crystal  symmetry  functional  remark  formation energy [eV per atom]
calcium chromium oxide (Ca2CrO4)  I4/mmm  WC  doubtful: it includes the strain energy of another functional's geometry  -2.80
intermetallic V5Cr4  I4/mmm  SOGGA  doubtful: it includes the strain energy of another functional's geometry  -0.07
Ga7N6Sb  R3m  PET-OMat-S (machine-learned potential)  -  -0.37
NaTiS2  P-3m1  PET-OMat-S (machine-learned potential)  -  -1.36
C4H9PO4S  Pc  mBEEF  doubtful: it includes the strain energy of another functional's geometry  -0.52
intermetallic TiPdAu  I4mm  SevenNet-0 (machine-learned potential)  -  -0.57
Zr4CuIn3  P4/mmm  optPBE-vdW  -  -0.26
RuAsSe  P21  HSE06  -  -0.64
sodium copper lanthanum antimonide (NaCu2LaSb2)  P-3m1  r2SCAN  -  -0.67
iron palladium aluminum carbide (Fe2PdAlC)  P4/mmm  PBEsol  -  -0.13
mercury zinc telluride (HgZnTe2)  P6_3mc  PET-OMAD-S (machine-learned potential)  -  -0.25
SrCuOF  P4/nmm  SevenNet-0 (machine-learned potential)  -  -2.04
tantalum zinc carbide (Ta2Zn2C)  R-3m  r²SCAN+SOC  -  -0.27
intermetallic CoNi2Al  P4/mmm  AM05  doubtful: it includes the strain energy of another functional's geometry  -0.34
lead mercury zinc selenide (Pb2HgZnSe4)  Pm  PBEsol  -  -0.35
barium nickel phosphide (Ba2NiP2)  I4/mmm  PET-OMat-S (machine-learned potential)  -  -0.66
Sc3PtCu2  P4/mmm  HSE06  -  -0.66
L10 VPt  -  HSE06  doubtful: it includes the strain energy of another functional's geometry  -0.68
TiVNiSi3  Amm2  r2SCAN  -  -0.42
intermetallic Pt2Ni3IrAl6  Amm2  rev-vdW-DF2  doubtful: it includes the strain energy of another functional's geometry  -0.79
sodium chromium bromide (Na3CrBr6)  P-31c  r2SCAN  -  -1.61
TiVO4  Pmmm  PBEsol  -  -2.78
rubidium zinc cobalt hydride (RbZnCoH6)  P312  SevenNet-0+D3(BJ) (machine-learned potential)  doubtful: it relaxed to a cell whose proportions differ from the given one's by over 8%  -0.17
intermetallic VWRh10  Imm2  SevenNet-0 (machine-learned potential)  -  -0.22